Ga₂Ge₂O₇ (P2₁/c), chromium atom occupying a germanium lattice site, substitution level 1/8 / HSE06 (remark: doubtful: two programs disagree under PBEsol) / largest spin moment on one atom: 1.591 μB
Zn₅CdS₅Se (P2) / r2SCAN / hole mass (harmonic mean over directions): 0.380 m_e / shear modulus (Hill average): 30.45 GPa / Young's modulus (Hill average): 80.16 GPa / energy of mixing from Zn6S5Se and Cd6S5Se in the C222 structure: 9.851 meV/atom / Poisson's ratio (Hill average): 0.316 / longitudinal speed of sound in a polycrystal: 5.029 km/s
GaAlNP (Pmn2₁), neutral nitrogen interstitial, 32 atoms per supercell, pure elements as reference / LDA (remark: doubtful: it includes the strain energy of another functional's geometry) / defect formation energy: 0.2 eV
Ta₅Nb₆Pd (Immm) / PBEsol (remark: doubtful: it relaxed to a cell whose proportions differ from the given one's by over 8%) / density of states within about 0.4 eV of the Fermi level: 1.016 states/eV per atom
PdNi₂Si₄ (R3̄m), (101̄1)-oriented surface, 12.6 Å thick / PBEsol / density of states within about 0.2 eV of the Fermi level: 0.387 states/eV per atom
Cd4Zn3S6Se (R3m), neutral Cd vacancy (site 1 of 4), 42-atom cell / r2SCAN+D3(BJ) (remark: doubtful) / net spin moment of the cell: 0.499 μB / largest spin moment on one atom: 0.106 μB
MgCdZn3Te5 (R3m), (11-20) surface, 8.8 Å film / PBEsol / ionization potential: 5.3 eV
MgCdZnTe₃ (Imm2), selenium atom occupying a tellurium lattice site (next to 2 Mg and 2 Zn), substitution level 1/15 / DSH / calculated widest gap near the Fermi level: 2.568 eV / calculated gap between filled and empty levels: 2.568 eV
Mn₂IrPtSn₂ (P4̄m2) / PBEsol+DMFT / largest lasting moment of a d shell in the paramagnet: 3.842 μB / largest instantaneous moment of a d shell: 3.958 μB
TiMoSn (I4/mmm), (110)-oriented surface, 6.7 Å thick / HSE06 / calculated band gap: 0.0 eV
Sc₂Ni₆Si (P3̄m1), (0001)-oriented surface, 5.3 Å thick / HSE06 (remark: doubtful: it includes the strain energy of another functional's geometry) / surface energy: 1.5 J/m²
Cs₂MgCrH₆ (P3̄m1) / SevenNet-l3i5 (machine-learned potential) / shear modulus (Hill average): 8.98 GPa / Young's modulus (Hill average): 22.05 GPa / elastic constant C11: 22.86 GPa / elastic constant C12: 7.92 GPa / elastic constant C13: 2.66 GPa / elastic constant C33: 54.70 GPa
TaAs (I4₁md), copper atom occupying a tantalum lattice site, substitution level 1/18 / HSE06 (remark: doubtful: it includes the strain energy of another functional's geometry) / substitution energy: 3.4 eV
WSTe (R3m), two-dimensional crystal, 1-layer / HISS (remark: doubtful) / electron affinity: 4.4 eV
HfIn₂ (I4₁/amd) / MS-B86bl / calculated band gap: 0.0 eV
MgNiSi (P4/nmm) / PBEsol (remark: without LO-TO splitting) / top optical phonon: 354 cm⁻¹